Computed values

Q: What does BEEF-vdW on rescaled rev-vdW-DF2 geometries give for a layer of atomic O on the (111) facet of Pd (15.1 O atoms per nm²) (remark: the same calculation in rev-vdW-DF2 missed its lab check on pure metals; metastable, as a structure with a displaced host atom lies over 1 eV lower)?
A: The per-O average adsorption energy relative to gaseous H₂O minus gaseous H₂, negative if exothermic is 2.21 eV.

Task: estimate the BEEF-vdW on rescaled rev-vdW-DF2 geometries result for an atomic O adlayer on the Co/Si-terminated CoSi₂(110) surface (4.9 O atoms per nm²) (remark: the same calculation in rev-vdW-DF2 missed its lab check on pure metals).
Answer: per-O average adsorption energy relative to gaseous H₂O minus gaseous H₂, negative if exothermic -1.15 eV

Q: What does rev-vdW-DF2 give for a layer of atomic O on the Si/Ti-terminated C54-TiSi2(131) surface (axes a < b < c, 9.5 O atoms/nm²) (remark: this method missed its lab check on pure metals)?
A: The per-O average adsorption energy relative to gaseous H₂O minus gaseous H₂, negative if exothermic is -1.57 eV.